First-principles data

Formula; Symmetry; Theory; Remark; Result
ScZn2Sn2; Cmcm; r²SCAN; -; "single-crystal elastic constant C44 37.7 GPa; single-crystal elastic constant C55 47.5 GPa; single-crystal elastic constant C66 37.1 GPa"
Ho2Fe3Si5; P4/mnc; r²SCAN; -; "single-crystal elastic constant C11 315 GPa; single-crystal elastic constant C12 55.3 GPa; single-crystal elastic constant C13 74.4 GPa; single-crystal elastic constant C33 220 GPa; single-crystal elastic constant C44 112 GPa; single-crystal elastic constant C66 109 GPa"
Eu2Ni12P7; P-6; r²SCAN; -; "single-crystal elastic constant C11 278 GPa; single-crystal elastic constant C12 124 GPa; single-crystal elastic constant C13 113 GPa; single-crystal elastic constant C33 247 GPa; single-crystal elastic constant C44 60.8 GPa"
MoMn3B4; Pm; r²SCAN; -; "single-crystal elastic constant C11 463 GPa; single-crystal elastic constant C12 123 GPa; single-crystal elastic constant C13 136 GPa; single-crystal elastic constant C22 536 GPa; single-crystal elastic constant C23 134 GPa; single-crystal elastic constant C33 407 GPa"
Zn7Al; Fm-3m; r²SCAN; elastically unstable; "single-crystal elastic constant C11 146 GPa; single-crystal elastic constant C12 58.6 GPa; single-crystal elastic constant C44 -1.6 GPa"
Li4CrPaO6; C2; r2SCAN+U; -; "single-crystal elastic constant C44 43.0 GPa; single-crystal elastic constant C55 36.8 GPa; single-crystal elastic constant C66 49.8 GPa; single-crystal elastic constant C15 5.3 GPa; single-crystal elastic constant C25 -25.0 GPa; single-crystal elastic constant C35 -13.1 GPa"
Nb3IrN; Cmcm; r²SCAN; elastically unstable; "single-crystal elastic constant C11 336 GPa; single-crystal elastic constant C12 217 GPa; single-crystal elastic constant C13 210 GPa; single-crystal elastic constant C22 355 GPa; single-crystal elastic constant C23 193 GPa; single-crystal elastic constant C33 408 GPa"
MnFeSi2O6; C2/c; r2SCAN+U; -; "single-crystal elastic constant C11 146 GPa; single-crystal elastic constant C12 66.5 GPa; single-crystal elastic constant C13 58.1 GPa; single-crystal elastic constant C22 130 GPa; single-crystal elastic constant C23 81.4 GPa; single-crystal elastic constant C33 270 GPa"
KCu2H3P2O8F2; C2/m; r²SCAN; -; single-crystal elastic constant C46 0.3 GPa
rock-salt GaN; Fm-3m; r²SCAN; -; "single-crystal elastic constant C11 369 GPa; single-crystal elastic constant C12 182 GPa; single-crystal elastic constant C44 235 GPa"
K2TcF6 (potassium hexafluorotechnetate(IV)); P-3m1; r²SCAN; -; "single-crystal elastic constant C11 62.7 GPa; single-crystal elastic constant C12 22.7 GPa; single-crystal elastic constant C13 20.5 GPa; single-crystal elastic constant C33 48.3 GPa; single-crystal elastic constant C44 13.7 GPa; single-crystal elastic constant C14 -2.4 GPa"
Cs2SiS3; C2/m; r2SCAN+rVV10; -; single-crystal elastic constant C46 0.4 GPa